Computed values

CaCuZn2 [Cmcm] by r²SCAN → width of hyperbolic range 0.00 eV, mean interband ε2 from 800 to 2500 nm 37
CuGaPdSr [#160] by r²SCAN → width of hyperbolic range 0.28 eV, mean interband ε2 from 800 to 2500 nm 11